DFT results

Compound	Space group	System	Method	net magnetization [μ_B/atom]
Hf2CoCu	P4/mmm	-	r2SCAN	0.12
rhombohedral PtCoF6	R-3, no. 148	-	PBEsol	0.38
brannerite Ti2UO6	-	-	PBEsol+U+SOC	0.18
cubic CrAsSe(001)	P2_13, no. 198	film thickness 6.0 Å	PBEsol	0.95